Crystal  Space group  Case  Theory  Remark  Result
CaZn3O4 (calcium zinc oxide)  P-43m  -  rigid-ion Morse (force field)  -  polycrystalline longitudinal sound velocity 5.630 km/s; transverse wave speed c_T in a polycrystalline solid 2.039 km/s; Debye temperature Θ_D from the average sound velocity 292.4 K
HfCo2Au intermetallic  P4/mmm  -  PBEsol+DMFT  -  maximum long-time d-shell magnetic moment in the paramagnetic phase 0.379 μB; max. instantaneous d moment 1.442 μB; mass enhancement m*/m 1.729
RuB2  Pmmn  -1% biaxial strain in the (100) plane  HISS  -  lowest zone-centre optic mode frequency (negative when imaginary) 166.7 cm-1
IrGe2 (iridium germanide)  P6/mmm  -  MS-PBEl  -  V/N 15.8 Å3/atom
ordered GaP0.2As0.8  Imm2  -  GFN1-xTB (tight binding)  -  lowest zone-centre optic mode frequency (negative when imaginary) 54.74 cm-1
MoPt2 intermetallic  Immm  +1.6% biaxial strain in the (100) plane  MEAM (force field)  without LO-TO splitting  highest optical phonon frequency at Γ 175 cm-1
CsRbK2OI2  I4mm  -  N12  -  ΔH_f -1.25 eV/atom
WC-type HfS  P-6m2  +2.4% biaxial strain in the (11-20) plane, other dimensions held  LDA  -  density of states within about 0.2 eV of the Fermi energy 0.066 states/eV per atom